GGA-PBE gives PtCdAl<sub>2</sub>(10-10) (P-3m1, trigonal) (14.2-Å-thick slab) a work function φ of 3.83 eV.